formula & symmetry & case & method & remark & result \\
\hline
NdEr3S6 & P2_1/m & vacancy on the sulfur sublattice (V_S), site 2e at 0.48 0.25 0.11 & DD-RSH-CAM & further charges may be stable; 4f levels left out & (+/2+) double donor level above the valence band 1.95 eV; (+/2+) double donor level below the conduction band 0.16 eV; (0/+) donor level above the valence band 2.07 eV; (0/+) donor level below the conduction band 0.04 eV \\
HoPd2Ge2 & I4/mmm & (001) surface plane, top layer Ge, then 2 Pd & r2SCAN meta-GGA & - & E_vac − EF 4.5 eV \\
RhSF & P3m1 & - & r2SCAN+rVV10 with HSE06 band edges & - & p-type Fermi-level pinning energy relative to the valence band maximum -0.30 eV; n-type doping limit below the CBM -0.64 eV \\
Mg2HfO4 & C2/m & Mn on Hf's site & HSE06 hybrid DFT & - & (-/0) acceptor level above the valence band 2.11 eV; (-/0) acceptor level below the conduction band 3.38 eV; (2-/-) double acceptor level above the valence band 3.69 eV; (2-/-) double acceptor level below the conduction band 1.79 eV \\
Na2SO4-V & - & (111) surface plane, top layer Na, then O, from the bulk band edges & r2SCAN meta-GGA & - & electron affinity (EA) -0.5 eV \\
Cs5BiMo4O16 & C2/c & interstitial H, in the growth that favours it most & r2SCAN with HSE06 band edges & - & defect formation energy with EF halfway between the VBM and CBM 0.38 eV \\
zinc-blende SiGe & F-43m & antimony substitutional on silicon neighboring the oxygen interstitial (Sb_Si–O_i), an ordered alloy & HSE06 hybrid DFT & - & (-/+) transition level above the valence band 1.02 eV; (-/+) transition level below the conduction band 0.07 eV \\
MgGaN & P4/nmm & (100) surface plane, top layer half a plane of MgGaN, then MgGaN & r2SCAN meta-GGA & - & azimuthally averaged tensile surface stress 0.5 N/m \\